compound	space group	system	functional	result
InTaSeS	Pmm2	1 + 1 superlattice	DFT (PBEsol)	mean distance from Se to its 3 nearest neighbours 2.570 Å
Sn2Ge2SeSTe2	Pm	2 + 2 superlattice	rev-vdW-DF2	mean distance from Se to its 3 nearest neighbours 2.697 Å; mean distance from S to its 3 nearest neighbours 2.581 Å
SnTaSe2S2	Pm	1 + 1 superlattice	PBE+D3(BJ)	mean distance from Se to its 3 nearest neighbours 2.676 Å; mean distance from S to its 3 nearest neighbours 2.563 Å
Li4TeSeO6	P1	1 + 1 superlattice	DFT-LDA	mean distance from Se to its 3 nearest neighbours 1.734 Å
PdPtTe2SeS	Pm	2 + 2 superlattice	PBE+D3(BJ)	mean distance from Se to its 3 nearest neighbours 2.585 Å; mean distance from S to its 3 nearest neighbours 2.501 Å
SnZrSe2S2	Cmm2	2 + 2 superlattice	DFT (PBEsol)	mean distance from Se to its 3 nearest neighbours 2.656 Å